Computed values

| formula | case | functional | remark | log10(reaction probability per collision from the gas) at 300 °C, site blocking by the layer ignored |
|---|---|---|---|---|
| the reaction Ru(chd)(CO)3* → Ru(chd)(CO)2* + CO* on Ru(10-15) precovered with 5.9 CO per nm² | 1.69 nm² cell, chd: 1,3-cyclohexadiene | harmonic transition-state theory on r2SCAN+rVV10//rev-vdW-DF2 | the same calculation in rev-vdW-DF2 missed its lab check on clean surfaces' barriers; any barrier to entering the layer is left out; may be too fast, as any rise to the separated fragments isn't counted | 0.0 |